Task: estimate the DFT (r2SCAN) result for Cu3VO4 (C2/c, monoclinic).
Answer: E_f -1.36 eV atom⁻¹

Q: What does DFT (r2SCAN) give for Ti3Pt4Ge4 (P-43m)?
A: The E_f is -0.64 eV atom⁻¹.

Task: estimate the DFT (r2SCAN) result for Ba2MgMoO6 (R-3m).
Answer: E_f -2.85 eV atom⁻¹

Q: What does DFT (r2SCAN) give for Hf3Ta2Ge3C (P6_3/mcm, hexagonal)?
A: The E_f is -0.81 eV atom⁻¹.

Q: What does hybrid DFT (HSE06) give for Cs2NaAgCl6 (Fm-3m, cubic)?
A: The E_f is -1.32 eV atom⁻¹.

Task: estimate the DFT (r2SCAN) result for Li7ONTe (Ima2).
Answer: E_f -1.12 eV atom⁻¹

Q: What does DFT (r2SCAN) give for CeRhAs (F-43m, cubic)?
A: The E_f is -1.08 eV atom⁻¹.

Q: What does r²SCAN+U give for LiMnPO5 (R32, rhombohedral)?
A: The E_f is -2.21 eV atom⁻¹.

Task: estimate the r²SCAN+rVV10 result for K2CaY2Se5 (R3m).
Answer: E_f -2.07 eV atom⁻¹

Task: estimate the DFT (PBE) result for NdMg2Si2 (P4/mmm, tetragonal).
Answer: E_f -0.44 eV atom⁻¹

Q: What does r²SCAN+D4 give for RhTeI (F-43m, cubic)?
A: The E_f is -0.43 eV atom⁻¹.

Q: What does r²SCAN+rVV10 give for HgSi2O4Cl2 (P21/m)?
A: The E_f is -2.26 eV atom⁻¹.

Q: What does DFT (r2SCAN) give for Sc2Hf2O7 (Cc, monoclinic)?
A: The E_f is -3.77 eV atom⁻¹.

Task: estimate the DFT (r2SCAN) result for MgZn3Te4 (P-4m2).
Answer: E_f -0.68 eV atom⁻¹

Q: What does DFT (r2SCAN) give for antiperovskite Ni3CdN?
A: The E_f is -0.10 eV atom⁻¹.

Task: estimate the DFT (PBE) result for Zr2CH (Fd-3m, cubic).
Answer: E_f -0.69 eV atom⁻¹